With LDA, we obtain for HfSiC2 (R3m) (+3.38% shear strain between [11-20] and [1-100]) an energy difference ΔE with respect to the unstrained lattice of 4.586 meV/atom and a stress in shear of 3.409 GPa.

Calculations on PbSnGe2 (Pmn21) (biaxial ε∥ = -3%, (001) plane) with PET-OMat-S (machine-learned potential) yield an energy difference ΔE with respect to the unstrained lattice of 10.95 meV/atom and a mean in-plane stress (negative in compression) of -1.907 GPa.

Calculations on zinc-blende GaN (biaxial ε∥ = +1.2%, (001) plane) with Stillinger-Weber (force field) yield an energy difference ΔE with respect to the unstrained lattice of 3.326 meV/atom and a mean in-plane stress (negative in compression) of 3.833 GPa.

With MACE-MPA-0+D3(BJ) (machine-learned potential), we obtain for chalcopyrite InCuSe2 (I-42d) (-3% uniaxial deformation along [001]) an energy difference ΔE with respect to the unstrained lattice of 1.959 meV/atom and a tension-positive uniaxial stress of -0.813 GPa.